Ta2Se in P4/nmm, tetragonal was studied in vdW-DF-cx, where its magnetic moment equals 0.00 μB per atom.
Within r2SCAN meta-GGA, a neutral vacant O site in IrMgO4 in P2/c, monoclinic (O-rich conditions) is found to have a formation energy of 2.60 eV.
Within r2SCAN+rVV10, NiV9O15 in P-1 is found to have a shear modulus of 76 GPa and a Young's modulus of 207 GPa.
Within the study of a defect (r2SCAN, against HSE06's band edges), Co on Al's site in InAl3As4 in P-43m is found to have a defect's formation energy in mid-gap, under the growth that favours it of 1.01 eV.
AgSbSe in C2/m, monoclinic was studied in r2SCAN+rVV10, where its magnetic moment equals 0.00 μB per atom.
Within r2SCAN meta-GGA, NbGdO4 in I41/a, tetragonal is found to have a density of 6.80 g/cm³, an energy above competing phases of -110 meV/atom and a cohesive energy of 7.05 eV/atom.
ordered CuAlTe1.5Se0.5 in C2, monoclinic was studied in HSE06 with spin-orbit coupling where it matters, averaged at 300 K, over all directions, where its mean hole mass in HSE06 equals 0.54 mₑ.
GaSc4S6 in Cmcm, orthorhombic was studied in r2SCAN+rVV10, where its elongation of the equilibrium shape equals 1.01, its flatness of the equilibrium shape equals 1.145, its share of the equilibrium shape on its main form of face equals 34 %, its mean surface energy of the equilibrium shape equals 0.67 J/m² and its formation energy of a 5 nm particle equals -1.772 eV per atom.
the (111) PtZrGe2 surface in P4/nmm, tetragonal was studied in r2SCAN meta-GGA, where its work function equals 4.35 eV.
Li in an interstitial position in monoclinic GeP in C2/m, monoclinic was studied in the study of a defect (r2SCAN+rVV10, against HSE06's band edges), where its defect's formation energy in mid-gap, under the growth that favours it equals 0.61 eV and its interstitial's formation energy in mid-gap, from its element equals -0.73 eV.
Within r2SCAN+D4, Sc2BiI2 in R-3m, rhombohedral is found to have a shear modulus of 14 GPa and a Young's modulus of 35 GPa.
Within r2SCAN+rVV10, HfCs2O3 in Cmcm, orthorhombic is found to have a density of 6.48 g/cm³, an energy above competing phases of -82 meV/atom and a cohesive energy of 5.56 eV/atom.
Within r2SCAN meta-GGA, a neutral Nb vacancy in ZrNbGa6 in P4/mmm (Nb-rich) is found to have a formation energy of 2.11 eV.
SnZnCuAgTe4 in I-4, tetragonal was studied in r2SCAN+rVV10, where its computed band gap equals 0.47 eV.
Within r2SCAN meta-GGA, ordered Ge0.1Si2.9N4 in Pm, monoclinic is found to have a volume of 10.5 Å³ per atom.
Within HSE06 hybrid DFT, MnLaSbO6 in P312, trigonal is found to have a largest atomic moment of 2.62 μB, a magnetisation of 0.00 T and a lead of parallel spins over the best other order of -2 meV per magnetic atom.